DFT results

Q: What does DFT (PBE) give for the (100) surface of BaFe2P2O8 in P-1 (12.1 Å film)?
A: The largest spin moment on one atom is 3.608 μB.

Task: estimate the DFT (PBEsol) result for the (010) face of chromium(III) tantalate (CrTaO4) in Cmmm, #65 (film 13.1 angstroms in thickness) (remark: doubtful: differences from other cells or methods may come from unequal k-meshes, smearings or other settings).
Answer: largest spin moment on one atom 2.304 μB

Q: What does DFT (r2SCAN) give for the orthorhombic gadolinium scandium oxide(001) surface (film 10.9 angstroms in thickness)?
A: The largest spin moment on one atom is 6.870 μB.

Task: estimate the HSEsol result for the (100) surface of La2Co2O3Se2 in I4/mmm (4.0 Å film) (remark: not the ground state).
Answer: largest spin moment on one atom 2.270 μB

Task: estimate the PBE+D3(BJ) result for a neutral Pb antisite on the Te site (Pb(Te)) (site 4 of 4) in kochkarite (Bi4PbTe7) (36-site supercell).
Answer: largest spin moment on one atom 0.249 μB

Q: What does DFT (LDA) give for CrAlO2Cl2 in Pmm2?
A: The largest spin moment on one atom is 3.033 μB.

Q: What does PW91 give for the (111) surface of Co3Cu in Pm-3m (8.2 Å film)?
A: The largest spin moment on one atom is 1.802 μB.

Q: What does WC give for Bi2FeO6Sc in R3, #146?
A: The largest spin moment on one atom is 3.705 μB.